Computed values

## Pd2Sc3 [R-3, no. 148], Hf on the Sc site (10-fold site), 1 of 18 replaced
hybrid DFT (HSE06) results
substitution energy E_sub: 0.61 eV

## Al8CuPt2Rh [P422, no. 89], Ga on the Al site, 1 of 16 replaced
MS1 results
remark: doubtful: it includes the strain energy of another functional's geometry
substitution energy E_sub: 0.37 eV

## MoP [P3m1, no. 156], Lu on the Mo site, 1 of 18 replaced
DFT (r2SCAN) results
substitution energy E_sub: -0.15 eV

## Al6Ni4PtIr [P1, no. 1], Hg on the Al site (site 4 of 6), 1 of 18 replaced
PET-OMAD-S (machine-learned potential) results
substitution energy E_sub: 2.01 eV

## MnRbO4 [Pnma, no. 62], Tc on the Mn site, 1 of 4 replaced
r2SCAN+rVV10 results
substitution energy E_sub: -1.34 eV

## AlAuScLi [F-43m, no. 216], Lu on the Sc site, 1 of 8 replaced
DFT (PBEsol) results
substitution energy E_sub: 0.24 eV

## Al2GaInN4 [P-42c, no. 112], Ge on the In site, 1 of 4 replaced
PBEsol+D3(BJ) results
remark: doubtful: it includes the strain energy of another functional's geometry
substitution energy E_sub: 0.85 eV

## Zn6HgTe7 [P1, no. 1], I on the Te site (site 1 of 7), 1 of 14 replaced
DFT (PBEsol) results
substitution energy E_sub: 0.62 eV

## GaInSb2 [Pm, no. 6], Ge on the Sb site (site 5 of 6), 1 of 12 replaced
DFT-LDA results
remark: doubtful: it includes the strain energy of another functional's geometry
substitution energy E_sub: 0.51 eV

## PdSe2 [Pa-3, no. 205], Mn on the Pd site, 1 of 8 replaced
MS2 results
remark: doubtful: it includes the strain energy of another functional's geometry
substitution energy E_sub: -0.56 eV

## LuB2C [Pbam, no. 55], N on the C site, 1 of 8 replaced
DFT (PBEsol) results
substitution energy E_sub: -0.86 eV

## ScY12La3 [P4/mmm, no. 123], Ba on the La site (site 2 of 2), 1 of 6 replaced
vdW-DF-C09 results
remark: doubtful: it includes the strain energy of another functional's geometry
substitution energy E_sub: 0.61 eV

## Al2SrSe4 [Cccm, no. 66], Ge on the Al site, 1 of 16 replaced
MACE-MPA-0 (machine-learned potential) results
substitution energy E_sub: 2.06 eV

## Al4PAsSb2 [Amm2, no. 38], Si on the P site, 1 of 4 replaced
MACE-MPA-0 (machine-learned potential) results
substitution energy E_sub: 1.53 eV

## PdIr2Zr [P4/mmm, no. 123], W on the Zr site, 1 of 8 replaced
PET-OMat-S (machine-learned potential) results
substitution energy E_sub: 1.98 eV

## AuPt6Cr [P4/mmm, no. 123], Ga on the Au site, 1 of 4 replaced
DFT (r2SCAN) results
substitution energy E_sub: -1.83 eV

## Ni2Ir8V [P-1, no. 2], Pd on the Ir site (site 4 of 4), 1 of 24 replaced
hybrid DFT (HSE06) results
remark: doubtful: it includes the strain energy of another functional's geometry
substitution energy E_sub: 0.47 eV

## Sc5Si2Te [Fmmm], P substituting for Te, 1 in 4
hybrid DFT (HSE06) results
substitution energy E_sub: -0.25 eV

## GaTiMg2 [P4/mmm, no. 123], Ta on the Ti site, 1 of 8 replaced
DFT (r2SCAN) results
substitution energy E_sub: 0.79 eV

## chalcopyrite CdSiP2, Gd on the Cd site, 1 of 8 replaced
DFT (r2SCAN) results
substitution energy E_sub: -0.38 eV

## Pt2MoSi3 [Pmc2_1, no. 26], W on the Mo site, 1 of 4 replaced
vdW-DF-cx results
remark: doubtful: it includes the strain energy of another functional's geometry
substitution energy E_sub: 0.54 eV

## MoZnO4 [P2/c, no. 13], H on the O site (2-fold site), 1 of 16 replaced
hybrid DFT (HSE06) results
substitution energy E_sub: 3.02 eV

## CaF2 [Pnma], Ce substituting for Ca, 1 in 8
TM results
remark: doubtful: it includes the strain energy of another functional's geometry
substitution energy E_sub: 2.33 eV

## In4CuIr [Fmmm, no. 69], Fe on the Cu site, 1 of 4 replaced
DFT (PBEsol) results
substitution energy E_sub: 0.39 eV

## SnRu2U2 [P4/mbm, no. 127], Zn on the Sn site, 1 of 6 replaced
PET-OMat-S (machine-learned potential) results
substitution energy E_sub: 0.65 eV

## Au5Sc [P-62m, no. 189], Cd on the Au site (next to 10 Au and 2 Sc), 1 of 30 replaced
DFT (PBEsol) results
substitution energy E_sub: -0.25 eV

## TiHfSi2O8 [Pm, no. 6], N on the O site (site 8 of 8), 1 of 32 replaced
MACE-MPA-0 (machine-learned potential) results
substitution energy E_sub: 4.63 eV

## orthorhombic CaGeO3 perovskite, Na on the Ca site, 1 of 8 replaced
SevenNet-l3i5 (machine-learned potential) results
substitution energy E_sub: 4.13 eV

## HfSnS2Se2 [C2/m], P substituting for S (next to 3 Sn), 1 in 8
LAK results
remark: doubtful: it includes the strain energy of another functional's geometry
substitution energy E_sub: 2.47 eV

## MoW4Ge5Si5 [P1, no. 1], Bi on the Ge site (next to 2 Ge, 3 Si and 5 W), 1 of 10 replaced
hybrid DFT (HSE06) results
remark: doubtful: it includes the strain energy of another functional's geometry
substitution energy E_sub: 3.30 eV

## ZnAg2Sc4Mg [R-3m, no. 166], Pb on the Mg site, 1 of 4 replaced
MS-PBEl results
remark: doubtful: it includes the strain energy of another functional's geometry
substitution energy E_sub: -1.09 eV

## WNi7 [P-6m2], Mn substituting for Ni (site 3 of 3), 1 in 21
DFT (r2SCAN) results
remark: doubtful: the cells may be in different spin or electronic states, so their differences needn't come from the stated change
substitution energy E_sub: -0.03 eV